Simulation summary

Crystal	Space group	Case	Method	Remark	Result
NpCu2Ge2	I4/mmm	(100) surface, 6.0 Å film	DFT-r2SCAN	-	electronic DOS in a window of about ±0.2 eV centered on the Fermi energy 0.487 states/eV per atom; spin polarization near EF 27.33 %; largest local magnetic moment (spin contribution) 3.971 μ_B
Mn2Pd4InSn	#166	neutral point defect v_In, 32-atom cell	SCAN+rVV10	doubtful	cell spin magnetic moment 35.06 μ_B
Ca4Zn2Cd2AsP3	#6	-	MACE-MPA-0 (machine-learned potential)	-	transverse wave speed cT in a polycrystalline solid 2.393 km/s; θD from the mean sound velocity 277.1 K
BaPt2Sb2(110) surface	#12	19.1 Å film	DFT-PBEsol	-	work function φ 3.87 eV
Ti2WMn3	#123	point defect Fe_Mn (8-fold site), 8.33% Fe	MS0	-	cell spin magnetic moment 0.000 μ_B; largest local magnetic moment (spin contribution) 0.001 μ_B
Ni5AlSe2	-	neutral point defect Se_Ni (10-fold site) in a sheet, 32-atom cell	DFT-r2SCAN	doubtful	work function φ 4.80 eV
FeCoHfSi2	#119	point defect Mn_Co, 1 in 5	DFT-r2SCAN	-	electronic DOS in a window of about ±0.4 eV centered on the Fermi energy 0.465 states/eV per atom; spin polarization near EF -6.51 %; cell spin magnetic moment 2.857 μ_B; largest local magnetic moment (spin contribution) 2.643 μ_B
Zr4Cu4SiGe3As4	#121	-	PET-OMat-S (machine-learned potential)	-	ΔHf -0.60 eV per atom